Task: estimate the DFT (r2SCAN) result for LaLuAl$_2$O$_6$ (P-3m1).
Answer: theoretical energy gap 4.16 eV

Q: What does rev-vdW-DF2 give for SnPtSe$_4$ (P2/m) (under biaxial strain of +0.5% in the (100) plane)?
A: The theoretical energy gap is 0.00 eV.

Q: What does GW (G0W0@PBE) give for GeSi$_3$O$_8$ (Immm)?
A: The theoretical energy gap is 6.59 eV.

Task: estimate the DFT (PBEsol) result for Cu3Mn (Pmmm) (-1.5% biaxial strain in the (001) plane).
Answer: theoretical energy gap 0.00 eV